Simulation summary

r²SCAN+U predicts that tetragonal barium chromium tin oxide (Ba₂CrSnO₆) (I4/mmm, tetragonal) has an electron occupation of the 5p subshell per tin atom of 0.9, a DOS-weighted average of E − E_VBM over occupied Sn 5p states of -4.37 eV, an electron occupation of the 2p subshell per oxygen atom of 5.1 and a DOS-weighted average of E − E_VBM over occupied O 2p states of -2.20 eV.
DFT-r2SCAN predicts that orthorhombic intermetallic Sr₃Mg₄Au₄ (Immm, orthorhombic) has a formation energy from the elements of -0.64 eV/atom.
DFT-r2SCAN gives cubic intermetallic Pt₂AgSn (Fm3̄m, cubic) an electron occupation of the 5d subshell per platinum atom of 9.2, a platinum 5d band centre (filled states only, Fermi level at zero) of -3.22 eV, an electron occupation of the 4d subshell per silver atom of 9.8, a silver 4d band centre (filled states only, Fermi level at zero) of -4.93 eV, an electron occupation of the 5s subshell per tin atom of 1.4 and a tin 5s band centre (filled states only, Fermi level at zero) of -8.68 eV.
r²SCAN+rVV10 gives PdSbSe4 (C2/m) a volume of 23.6 Å^3/atom.
DFT-r2SCAN gives triclinic sodium iron oxide (Na₂FeO₃) (P1̄, triclinic) an average spin moment per Fe atom including induced moments of 3.83 μ_B.
DFT-r2SCAN gives skutterudite Ru₄EuP₁₂ a nearest-neighbour spacing d(P–P) of 2.28 angstrom, a first-neighbor distance r(Ru–P) of 2.36 angstrom and a first-neighbor distance r(Eu–P) of 3.12 angstrom.
DFT-r2SCAN gives orthorhombic intermetallic LaAu₆In (Pmm2, orthorhombic) a first-neighbor distance r(Au–In) of 2.79 angstrom, a nearest-neighbour spacing d(Au–Au) of 2.82 angstrom and a first-neighbor distance r(La–Au) of 3.13 angstrom.
DFT-r2SCAN gives VNi4Zn3 (P4/mmm) a resistivity × MFP, worst axis of 10.4 ×10⁻¹⁶ Ω m².
DFT-r2SCAN predicts that LaScGa3 (Cmcm) has an interband part of Im ε(ω) at a photon energy of 3 eV of 14 and an interband part of Im ε(ω) at a photon energy of 5 eV of 11.
r²SCAN+rVV10 gives the 121Sb Mössbauer parameters of tetragonal lanthanum gallium antimonide (La₂GaSb₄) (P4̄m2, tetragonal) an average Mössbauer isomer shift (IS) referenced to InSb of -0.23 mm/s.
DFT-r2SCAN predicts that SrAg2In (Pnma) has a 400–700 nm absorption cross section per volume of a sphere in water in the small-particle limit of 20 μm²/μm³ and a 700–1350 nm absorption cross section per volume of a sphere in water in the small-particle limit of 4.4 μm²/μm³.
r²SCAN+rVV10 predicts that Ba3Ir (P63/mcm) has a resistivity × MFP, worst axis of 39.5 ×10⁻¹⁶ Ω m² and a spin polarization of the current of -2 %.
DFT-r2SCAN gives trigonal intermetallic Nb₄V₂Mo₃ (P3̄m1, trigonal) a formation energy from the elements of -0.06 eV/atom.
DFT-r2SCAN predicts that tetragonal lanthanum palladium copper arsenide (LaPdCuAs₂) (I4̄m2, tetragonal) has a principal EFG component Vzz at the La site of 1.23 ×10²¹ V/m², an asymmetry parameter η of the La EFG tensor of 0.00, an abs(CQ) for La of 6.15 MHz, a highest nuclear quadrupole resonance frequency of lanthanum of 1.32 MHz, a principal EFG component Vzz at the Cu site of 0.93 ×10²¹ V/m² and an asymmetry parameter η of the Cu EFG tensor of 0.00.
r²SCAN+U+rVV10 predicts that Na6MnBr6Cl2 (Fm-3m) has a mean Bader effective charge QB of Na of 0.87 e, a mean Bader effective charge QB of Mn of 1.36 e, a mean Bader effective charge QB of Br of -0.80 e and a mean Bader effective charge QB of Cl of -0.89 e.
DFT-r2SCAN gives rhombohedral La₂NF (R3̄m, rhombohedral) an interband part of Im ε(ω) at a photon energy of 0.5 eV of 23, an interband part of Im ε(ω) at a photon energy of 0.75 eV of 37, an interband part of Im ε(ω) at a photon energy of 1 eV of 35, an interband part of Im ε(ω) at a photon energy of 1.25 eV of 18, an interband part of Im ε(ω) at a photon energy of 1.5 eV of 9.8 and an interband part of Im ε(ω) at a photon energy of 2 eV of 4.6.
DFT-r2SCAN gives CuMg2TeO6 (P1) a C11 of 280 GPa, a C12 of 119 GPa, a C13 of 96.3 GPa, a C22 of 232 GPa, a C23 of 83.6 GPa and a C33 of 251 GPa.
DFT-r2SCAN predicts that monoclinic intermetallic La₂NiAu₂ (C2/m, monoclinic) has a B0 of 76 GPa.
DFT-r2SCAN predicts that monoclinic intermetallic Pd₈PtCu₂ (C2/m, monoclinic) has a g(EF) of 1.24 per eV per atom.
r²SCAN+U predicts that orthorhombic rubidium titanium fluoride (Rb₂TiF₅) (Immm, orthorhombic) has an electron effective mass along the a axis of 5.1 mₑ.
DFT-r2SCAN predicts that tetragonal intermetallic La₂MnGa₁₀ (I4/mmm, tetragonal) has a Bader volume averaged over La sites of 23.1 Å³, a Bader volume averaged over Mn sites of 14.2 Å³ and a Bader volume averaged over Ga sites of 19.3 Å³.
DFT-r2SCAN predicts that monoclinic intermetallic La₃Mg₃Ru₂ (C2/m, monoclinic) has a first-neighbor distance r(La–Ru) of 2.40 angstrom, a first-neighbor distance r(Mg–Ru) of 2.72 angstrom and a nearest-neighbour spacing d(Mg–Mg) of 3.28 angstrom.
DFT-r2SCAN gives tetragonal magnesium palladium zinc boride (Mg₂Pd₅ZnB₂) (P4/mbm, tetragonal) a g(EF) of 0.42 per eV per atom.
DFT-r2SCAN gives monoclinic barium zinc ruthenium oxide (Ba₆ZnRu₂O₁₂) (C2/m, monoclinic) a mean Bader effective charge QB of Ba of 1.55 e, a mean Bader effective charge QB of Zn of 1.33 e, a mean Bader effective charge QB of Ru of 2.04 e and a mean Bader effective charge QB of O of -1.23 e.